Computed values

Within DFT-HSE06, UIn₂TlBr₈ in P2/m is found to have a calculated band-gap energy of 0.00 eV. Within DFT-r2SCAN, GaCu₃Ti₄ in R3̄m is found to have a net magnetization of 0.37 μB per atom. Within DFT-HSE06, TaU₃Rb₂O₁₂ in C2/m is found to have a largest magnitude of the magnetisation integrated over one U-centred atomic sphere of 0.86 Bohr magnetons. V₄GaTe₄Se₄ in F4̄3m was studied in DFT-r2SCAN, where its gallium 4s occupation number per atom equals 1.1, its DOS-weighted average of E − E_VBM over occupied Ga 4s states equals -7.76 eV, its gallium 4p occupation number per atom equals 2.0, its vanadium 3d occupation number per atom equals 3.8, its DOS-weighted average of E − E_VBM over occupied V 3d states equals -2.15 eV and its tellurium 5s occupation number per atom equals 1.7. Within r2SCAN+U, Cs2Co3FeF12 in R-3m is found to have an on-site magnetic moment m_Co of 2.84 Bohr magnetons and an on-site magnetic moment m_Fe of -4.07 Bohr magnetons. 155Gd Mössbauer spectroscopy of ZnGdFrPo₃ in Cmcm was studied in r2SCAN+rVV10, where its Gd isomer shift relative to the SmPd₃ source equals 0.54 mm/s, its signed quadrupole coupling constant (QCC) of Gd equals 2.04 mm/s, its EFG Vzz (Gd) equals 4.64 ×10²¹ V/m² and its EFG asymmetry parameter η at the Gd site equals 0.36. Al₃Ni₉C in P4/mmm was studied in DFT-r2SCAN, where its spectral reflectance R(λ) at 450 nm equals 51 %, its spectral reflectance R(λ) at 550 nm equals 55 %, its spectral reflectance R(λ) at 633 nm equals 62 % and its spectral reflectance R(λ) at 650 nm equals 63 %. Al₂Ca₅P₆ in Pbam was studied in DFT-r2SCAN, where its pressure derivative of the band gap equals -6.3 meV/GPa, its calculated bandgap volume deformation potential αV equals 0.40 eV, its calculated direct band gap deformation potential ∂Eg,dir/∂ln V equals 0.43 eV and its hydrostatic bulk modulus equals 62.7 GPa. C₂HCl₅ in P2₁/c was studied in r2SCAN+rVV10, where its average Bader charge of C equals 0.34 e, its average Bader charge of H equals 0.16 e and its average Bader charge of Cl equals -0.17 e. Within DFT-r2SCAN, Rb2K2Hg2O in C2/m is found to have an ε2^inter(0.5 eV) of 22, an ε2^inter(0.75 eV) of 9.7, an ε2^inter(1 eV) of 6.1, an ε2^inter(1.25 eV) of 3.8, an ε2^inter(1.5 eV) of 4.0 and an ε2^inter(2 eV) of 3.7. UCs₂Br₅Cl in I4mm was studied in r2SCAN+U, where its effective density of states for holes at T = 300 K equals 1.8e+20 cm^-3, its ΔE to next VB (same spin) equals 0.01 eV and its depth of the opposite-spin valence-band top below the VBM equals 0.91 eV. Rh₃V₁₂Si in Pmmm was studied in DFT-r2SCAN, where its average atomic basin volume of vanadium from Bader analysis equals 11.1 Å3, its average atomic basin volume of rhodium from Bader analysis equals 20.3 Å3 and its average atomic basin volume of silicon from Bader analysis equals 18.0 Å3. Cd₂Eu₂As₃ in C2/m was studied in r2SCAN+rVV10, where its ε2^inter(0.5 eV) equals 15, its ε2^inter(0.75 eV) equals 9.1, its ε2^inter(1 eV) equals 7.7, its ε2^inter(1.25 eV) equals 4.4, its ε2^inter(1.5 eV) equals 4.9 and its ε2^inter(2 eV) equals 7.7. Dy2CdGe2 in P4/mbm was studied in DFT-r2SCAN, where its real dielectric function ε1(633 nm) equals 13 and its imaginary relative permittivity (2nk) at 633 nm equals 18. V₃Nb₂B₆ in Cmmm was studied in DFT-r2SCAN, where its volume equals 9.6 A^3/atom. Within DFT-r2SCAN, SnCo₄Sc₅ in P4/mmm is found to have a spectral reflectance R(λ) at 450 nm of 52 %, a spectral reflectance R(λ) at 550 nm of 48 %, a spectral reflectance R(λ) at 633 nm of 47 % and a spectral reflectance R(λ) at 650 nm of 48 %.